MnFe<sub>4</sub>B<sub>2</sub>P (space group Fmmm, orthorhombic), Te<sub>P</sub>, 1 out of 4 / DFT-HSE06 (remark: doubtful: it includes the strain energy of another functional's geometry) / energy of substitution 3.36 eV